DFT results

## Pt4 S2 Se3 Te3, Br atom occupying a Te lattice site (site 1 of 3) in a sheet, 1 in every 6 substituted
r²SCAN+D3(BJ) results
substitutional energy: 0.02 eV

## Al1 O6 Ta1 Zr1 [P4$_2$nm], (100) slab, t$_{film}$ = 4.7 Å
MS0 results
EA: 3.72 eV